Simulation summary

According to r²SCAN, a Ga atom (bonded to 5 O at 1.87 to 2.16 Å) in amorphous Ga2O3 (defect-free quenched configuration #7) (remark: such values missed their lab check; a learned potential made the glass) has a ⁷¹Ga quadrupole coupling constant (C_Q) of -20.1 MHz and an EFG tensor asymmetry of 0.21.
According to r²SCAN, a Ga atom (bonded to 4 O at 1.87 to 1.92 Å) in amorphous In-Ga-O with In:Ga = 1:2 (defect-free quenched configuration #3) (remark: such values missed their lab check; a learned potential made the glass) has a ⁷¹Ga quadrupole coupling constant (C_Q) of -12.8 MHz and an EFG tensor asymmetry of 0.83.
According to r²SCAN, a Ga atom (bonded to 4 O; 3.85 Å from the defect) at an O vacancy holding one H (charge +1; as H on metal; the missing O was bonded to 2 Ga and 1 Zn; nearest metals Ga at 2.0 Å, Ga at 2.0 Å, Zn at 2.6 Å, Ga at 3.1 Å and Ga at 3.3 Å) in amorphous Ga-Zn oxide (Ga:Zn = 5:1) (remark: such values missed their lab check; a learned potential made the glass) has a ⁷¹Ga quadrupole coupling constant (C_Q) of 20.5 MHz and an EFG tensor asymmetry of 0.67.
At the LAK on r²SCAN geometries level, a Ga atom (bonded to 4 O; 3.21 Å from the defect) at an O vacancy holding one H (charge +1; as H on metal; the missing O was bonded to 2 In, 1 Ga and 1 Zn; nearest metals Ga at 1.7 Å, In at 2.2 Å, In at 2.5 Å, Zn at 2.5 Å and Ga at 3.2 Å) in amorphous In-Ga-Zn oxide (In:Ga:Zn = 2:1:3) (remark: such values missed their lab check; a learned potential made the glass) shows a ⁷¹Ga quadrupole coupling constant (C_Q) of 16.9 MHz.
At the r²SCAN level, a Ga atom (bonded to 4 O at 1.82 to 1.90 Å) (the higher in coupling of 2 such) in amorphous Ga-Zn-O with Ga:Zn = 1:1 (defect-free quenched configuration #7) (remark: such values missed their lab check; a learned potential made the glass) shows a ⁷¹Ga quadrupole coupling constant (C_Q) of 23.3 MHz and an EFG tensor asymmetry of 0.36.
According to r²SCAN, a Ga atom (with a share of the trapped electrons; neighbours O at 1.88, 1.92 and 2.06 Å; nearest metal Ga at 2.47 Å; 1.7 Å from the defect) at an O vacancy holding one H (charge -1; as H on metal; the missing O was bonded to 2 Ga and 1 Zn; nearest metals Ga at 1.3 Å, Ga at 1.7 Å, Zn at 2.1 Å, Ga at 3.0 Å and Ga at 3.5 Å) in In-Ga-Zn oxide (amorphous, 1:4:1 metal atomic ratio) (remark: such values missed their lab check; a learned potential made the glass; metals trap two of the electrons, and in HSE06 such forms are almost never as stable as charge +1) has a ⁷¹Ga quadrupole coupling constant (C_Q) of -30.6 MHz and an EFG tensor asymmetry of 0.67.
According to HSE06 on r²SCAN geometries, a Ga atom (bonded to 4 O; 3.09 Å from the defect) at an O vacancy (charge +2; the missing O was bonded to 2 Ga and 1 Zn; nearest metals Ga at 2.0 Å, Ga at 2.3 Å, Zn at 2.5 Å, Ga at 3.1 Å and Ga at 3.4 Å) in amorphous Ga-Zn-O with Ga:Zn = 2:1 (remark: such values missed their lab check; a learned potential made the glass; includes a lasting rearrangement of the glass; the sign means little, as η is near 1) has a ⁷¹Ga quadrupole coupling constant (C_Q) of -9.3 MHz.
According to r²SCAN, a Ga atom (bonded to 4 O at 1.83 to 1.88 Å) (the lower in coupling of 2 such) in amorphous In-Ga oxide (In:Ga = 1:5) (defect-free, quenched sample 6) (remark: such values missed their lab check; a learned potential made the glass) has a ⁷¹Ga quadrupole coupling constant (C_Q) of 12.9 MHz and an EFG tensor asymmetry of 0.77.
According to LAK on r²SCAN geometries, a Ga atom (bonded to 4 O; to 5 O without the defect; 2.59 Å from the defect) at interstitial H (charge -1; as a hydroxyl; nearest metals Zn at 2.5 Å, Zn at 2.5 Å, Ga at 2.6 Å, Ga at 2.6 Å and Ga at 2.9 Å) in In-Ga-Zn oxide (amorphous, 1:2:1 metal atomic ratio) (remark: such values missed their lab check; a learned potential made the glass; metals trap two of the electrons, and in HSE06 such forms are almost never as stable as charge +1; includes a lasting rearrangement of the glass) has a ⁷¹Ga quadrupole coupling constant (C_Q) of 14.7 MHz.
At the r²SCAN level, a Ga atom (bonded to 5 O at 1.86 to 2.04 Å) in amorphous Ga-Zn-O with Ga:Zn = 1:2 (defect-free quenched configuration #6) (remark: such values missed their lab check; a learned potential made the glass; the sign means little, as η is near 1) shows a ⁷¹Ga quadrupole coupling constant (C_Q) of -8.2 MHz and an EFG tensor asymmetry of 0.97.
At the HSE06 on r²SCAN geometries level, a Ga atom (bonded to 4 O at 1.82 to 1.87 Å) in amorphous In-Ga-O with In:Ga = 1:1 (defect-free quenched configuration #7) (remark: such values missed their lab check; a learned potential made the glass) shows a ⁷¹Ga quadrupole coupling constant (C_Q) of 12.3 MHz.
At the r²SCAN level, a Ga atom (with a share of the trapped electrons; neighbours O at 1.88, 1.91 and 1.96 Å; nearest metal In at 2.65 Å; 3.05 Å from the defect) at interstitial H (charge -1; as a hydroxyl; nearest metals Ga at 2.4 Å, Zn at 2.6 Å, In at 2.8 Å, Ga at 3.0 Å and Ga at 3.1 Å) in In-Ga-Zn oxide (amorphous, 2:3:1 metal atomic ratio) (remark: such values missed their lab check; a learned potential made the glass; metals trap two of the electrons, and in HSE06 such forms are almost never as stable as charge +1; includes a lasting rearrangement of the glass; the sign means little, as η is near 1) shows a ⁷¹Ga quadrupole coupling constant (C_Q) of -28.3 MHz and an EFG tensor asymmetry of 0.93.
According to LAK on r²SCAN geometries, a Ga atom (bonded to 6 O; to 5 O without the defect; 2.60 Å from the defect) at an O vacancy (charge +2; the missing O was bonded to 2 In and 2 Ga; nearest metals In at 1.8 Å, Ga at 2.1 Å, In at 2.2 Å, Ga at 2.6 Å and Ga at 3.4 Å) in amorphous In-Ga-O with In:Ga = 2:1 (remark: such values missed their lab check; a learned potential made the glass; includes a lasting rearrangement of the glass) has a ⁷¹Ga quadrupole coupling constant (C_Q) of -18.4 MHz.